amorphous In-Ga-Zn oxide (In:Ga:Zn = 1:1:2), In atom (bonded to 5 O; 2.83 Å from the defect) at interstitial H (charge +1; as a hydroxyl; nearest metals Ga at 2.5 Å, Zn at 2.6 Å, Ga at 2.7 Å, In at 2.7 Å and In at 2.8 Å) by LAK on r²SCAN geometries (remark: such values missed their lab check, which had only other elements; a learned potential made the glass; includes a lasting rearrangement of the glass) -> ¹¹⁵In quadrupole coupling C_Q (eQV_zz/h) 219 MHz
amorphous InGaO_x (In/Ga = 1/2), In atom (bonded to 5 O at 2.05 to 2.24 Å), pristine, quenched model 6 by HSE06 on r²SCAN geometries (remark: such values missed their lab check, which had only other elements; a learned potential made the glass) -> ¹¹⁵In quadrupole coupling C_Q (eQV_zz/h) -298 MHz
amorphous InGaO_x (In/Ga = 1/1), In atom (bonded to 5 O; 3.72 Å from the defect) at an O vacancy holding one H (charge -1; as H on metal; the missing O was bonded to 2 In and 1 Ga; nearest metals Ga at 1.9 Å, In at 2.3 Å, In at 2.5 Å, In at 3.6 Å and Ga at 3.7 Å) by LAK on r²SCAN geometries (remark: such values missed their lab check, which had only other elements; a learned potential made the glass; it may ionize in a larger cell; metals trap two of the electrons, and in HSE06 such forms are almost never as stable as charge +1; the sign means little, as η is near 1) -> ¹¹⁵In quadrupole coupling C_Q (eQV_zz/h) 144 MHz
amorphous oxide with a metal composition of In:Ga:Zn = 3:2:1, In atom (bonded to 5 O; 3.73 Å from the defect) at an O vacancy (charge +2; the missing O was bonded to 2 In, 1 Ga and 1 Zn; nearest metals In at 2.3 Å, In at 2.3 Å, Ga at 2.3 Å, Zn at 2.4 Å and Ga at 3.6 Å) by HSE06 on r²SCAN geometries (remark: such values missed their lab check, which had only other elements; a learned potential made the glass; includes a lasting rearrangement of the glass) -> ¹¹⁵In quadrupole coupling C_Q (eQV_zz/h) -276 MHz
amorphous InGaO_x (In/Ga = 2/1), In atom (bonded to 5 O; to 6 O without the defect; 3.93 Å from the defect) at an O vacancy holding two H (charge 0; as two H on metals; the missing O was bonded to 2 In and 2 Ga; nearest metals In at 1.9 Å, Ga at 2.1 Å, In at 2.1 Å, Ga at 2.9 Å and Ga at 3.4 Å) by r2SCAN (remark: such values missed their lab check, which had only other elements; a learned potential made the glass; includes a lasting rearrangement of the glass) -> ¹¹⁵In quadrupole coupling C_Q (eQV_zz/h) 246 MHz, η_Q 0.23
amorphous InZnO_x (In/Zn = 2/1), In atom (bonded to 6 O; 3.95 Å from the defect) at an O vacancy holding one H (charge +1; as H on metal; the missing O was bonded to 3 In; nearest metals In at 2.1 Å, In at 2.2 Å, In at 2.5 Å, Zn at 3.1 Å and Zn at 3.1 Å) by LAK on r²SCAN geometries (remark: such values missed their lab check, which had only other elements; a learned potential made the glass; the sign means little, as η is near 1) -> ¹¹⁵In quadrupole coupling C_Q (eQV_zz/h) -161 MHz
amorphous oxide with a metal composition of In:Ga:Zn = 10:1:1, In atom (neighbours O at 2.09, 2.12, 2.12, 2.13, 2.25 and 2.46 Å; nearest metal In at 3.10 Å; 2.59 Å from the defect) at interstitial H (charge +1; as a hydroxyl; nearest metals In at 2.5 Å, In at 2.6 Å, In at 2.6 Å, In at 2.8 Å and In at 3.1 Å) by LAK on r²SCAN geometries (remark: such values missed their lab check, which had only other elements; a learned potential made the glass; includes a lasting rearrangement of the glass) -> ¹¹⁵In quadrupole coupling C_Q (eQV_zz/h) 220 MHz, η_Q 0.26
amorphous InZnO_x (In/Zn = 5/1), In atom (bonded to 5 O; 2.44 Å from the defect) at an O vacancy (charge 0; the missing O was bonded to 4 In; nearest metals In at 1.9 Å, In at 1.9 Å, In at 2.3 Å, In at 2.4 Å and In at 3.8 Å) by LAK on r²SCAN geometries (remark: such values missed their lab check, which had only other elements; a learned potential made the glass; it may ionize in a larger cell; the sign means little, as η is near 1) -> ¹¹⁵In quadrupole coupling C_Q (eQV_zz/h) 322 MHz
amorphous InGaO_x (In/Ga = 3/1), In atom (bonded to 5 O; 3.79 Å from the defect) at an O vacancy (charge 0; the missing O was bonded to 3 In; nearest metals In at 1.6 Å, In at 1.8 Å, In at 2.3 Å, Ga at 3.6 Å and In at 3.8 Å) by r2SCAN (remark: such values missed their lab check, which had only other elements; a learned potential made the glass) -> ¹¹⁵In quadrupole coupling C_Q (eQV_zz/h) -300 MHz, η_Q 0.56
amorphous In-Zn oxide (In:Zn = 1:1), In atom (bonded to 5 O; 3.79 Å from the defect) at interstitial H (charge -1; as H on metal; nearest metals Zn at 1.6 Å, In at 2.0 Å, Zn at 2.4 Å, Zn at 2.7 Å and Zn at 3.1 Å) by LAK on r²SCAN geometries (remark: such values missed their lab check, which had only other elements; a learned potential made the glass; usually not the lowest form at this charge; includes a lasting rearrangement of the glass) -> ¹¹⁵In quadrupole coupling C_Q (eQV_zz/h) 174 MHz
amorphous oxide with a metal composition of In:Ga:Zn = 1:4:1, In atom (bonded to 5 O; 3.64 Å from the defect) at an O vacancy (charge 0; the missing O was bonded to 2 Ga; nearest metals Ga at 1.7 Å, Ga at 1.7 Å, Zn at 2.7 Å, Ga at 2.9 Å and Zn at 3.1 Å) by HSE06 on r²SCAN geometries (remark: such values missed their lab check, which had only other elements; a learned potential made the glass) -> ¹¹⁵In quadrupole coupling C_Q (eQV_zz/h) 132 MHz
amorphous InGaZnO₄ quenched at 3 K/ps, In atom (bonded to 6 O; 3.21 Å from the defect) at an O vacancy (charge +2; the missing O was bonded to 3 Ga; nearest metals Ga at 1.6 Å, Ga at 2.1 Å, Ga at 2.7 Å, Ga at 2.7 Å and In at 3.2 Å) by HSE06 on r²SCAN geometries (remark: such values missed their lab check, which had only other elements; a learned potential made the glass; includes a lasting rearrangement of the glass) -> ¹¹⁵In quadrupole coupling C_Q (eQV_zz/h) -147 MHz